triclinic Hf$_{3}$SnO$_{8}$ (P1, triclinic), neutral O vacancy, O-rich conditions by r²SCAN -> E$_{f}$ 4.53 eV
tetragonal Pr1 Rh2 Zn4 (P4₂/mnm), neutral vacancy on the Zn sublattice, zinc chemical potential at its upper limit by r²SCAN -> E$_{f}$ 1.17 eV
RbAuSn3 (I4mm), neutral Sn vacancy, Sn-rich by r²SCAN -> E$_{f}$ 0.67 eV
tetragonal ordered Hg$_{0.2}$Cd$_{0.8}$Te (I-4m2, tetragonal), neutral Te vacancy, Te-rich conditions by r2SCAN+rVV10 -> E$_{f}$ 1.87 eV
tetragonal PbTi$_{2}$SnO$_{6}$ (P4mm, tetragonal), neutral Pb vacancy, Pb-rich conditions by r²SCAN -> E$_{f}$ 2.29 eV
wurtz-stannite Li$_{2}$CdGeS$_{4}$, neutral S vacancy, S-rich conditions by r2SCAN+rVV10 -> E$_{f}$ 2.33 eV
Ba3Ag4Sn4 (Immm), neutral Sn vacancy, Sn-rich by r²SCAN -> E$_{f}$ 1.56 eV
orthorhombic Na$_{3}$CuO$_{2}$ (Ibam, orthorhombic), neutral O vacancy, O-rich conditions by r²SCAN -> E$_{f}$ 5.06 eV
trigonal HfTi$_{2}$C$_{3}$ (P-3m1, trigonal), neutral C vacancy, C-rich conditions by r²SCAN -> E$_{f}$ 0.88 eV
tetragonal CuCd$_{2}$AlTe$_{4}$ (I-42m, tetragonal), neutral Te vacancy, Te-rich conditions by r2SCAN+rVV10 -> E$_{f}$ 2.84 eV
orthorhombic CeIrGa (Pnma, orthorhombic), neutral Ga vacancy, Ga-rich conditions by r²SCAN -> E$_{f}$ 2.13 eV
Hg2SnSe4 (I-4), neutral Se vacancy, Se-rich by r2SCAN+rVV10 -> E$_{f}$ 1.46 eV
monoclinic Pb$_{2}$Ti$_{3}$O$_{8}$ (C2/m, monoclinic), neutral O vacancy, O-rich conditions by r²SCAN -> E$_{f}$ 4.74 eV
orthorhombic Ba$_{3}$Au$_{3}$Zn (Imm2, orthorhombic), neutral Zn vacancy, Zn-rich conditions by r²SCAN -> E$_{f}$ 0.42 eV
monoclinic ordered AgTe$_{0.5}$Se$_{1.5}$ (Cc, monoclinic), neutral Ag vacancy, Ag-rich conditions by r2SCAN+rVV10 -> E$_{f}$ 0.36 eV
LiAg3O2 (Ibam), neutral O vacancy, O-rich by r²SCAN -> E$_{f}$ 1.94 eV
InTi4Se8 (R-3m), neutral In vacancy, In-rich by r2SCAN+rVV10 -> E$_{f}$ 0.44 eV
GeTe2 (I-42d), neutral Te vacancy, Te-rich by r2SCAN+rVV10 -> E$_{f}$ 1.15 eV
Li4Ni3Sn3Nb2O16 (Cm), neutral O vacancy, O-rich by r2SCAN+U -> E$_{f}$ 3.89 eV
rhombohedral DyHfN$_{2}$ (R-3m, rhombohedral), neutral N vacancy, N-rich conditions by r²SCAN -> E$_{f}$ 4.45 eV
rhombohedral Ba$_{3}$Cr$_{2}$S$_{6}$ (R-3c, rhombohedral), neutral Cr vacancy, Cr-rich conditions by r²SCAN -> E$_{f}$ 4.81 eV
hexagonal CaAu$_{6}$Al$_{4}$ (P-6m2, hexagonal), neutral Al vacancy, Al-rich conditions by r²SCAN -> E$_{f}$ 1.18 eV
monoclinic Cu$_{2}$HgSnTeSe$_{3}$ (Cm, monoclinic), neutral Cu vacancy, Cu-rich conditions by r²SCAN -> E$_{f}$ 0.39 eV
delafossite CuRhO2 (R-3m), neutral O vacancy, O-rich by r²SCAN -> E$_{f}$ 3.21 eV
orthorhombic Ga$_{2}$AlN$_{3}$ (Imm2, orthorhombic), neutral Al vacancy, Al-rich conditions by r²SCAN -> E$_{f}$ 9.39 eV
rhombohedral Ba$_{3}$LaO$_{4}$ (R-3m, rhombohedral), neutral O vacancy, O-rich conditions by r²SCAN -> E$_{f}$ 6.55 eV
tetragonal LaAuBi$_{2}$ (P4/nmm, tetragonal), neutral Bi vacancy, Bi-rich conditions by r²SCAN -> E$_{f}$ 0.58 eV
rhombohedral Nd$_{2}$Fe$_{4}$Co$_{13}$ (R3m, rhombohedral), neutral Co vacancy, Co-rich conditions by r²SCAN -> E$_{f}$ 1.50 eV
tetragonal Nd$_{5}$CuTe$_{4}$ (I4/m, tetragonal), neutral Te vacancy, Te-rich conditions by r2SCAN+rVV10 -> E$_{f}$ 4.39 eV
CaLaMnNbO6 (Pc), neutral Mn vacancy, Mn-rich by r2SCAN+U -> E$_{f}$ 3.37 eV
monoclinic Ag$_{2}$HgGeSe$_{2}$S$_{2}$ (C2, monoclinic), neutral Se vacancy, Se-rich conditions by r2SCAN+rVV10 -> E$_{f}$ 1.54 eV
orthorhombic BiMoO$_{4}$ (Cmcm, orthorhombic), neutral O vacancy, O-rich conditions by r²SCAN -> E$_{f}$ 4.23 eV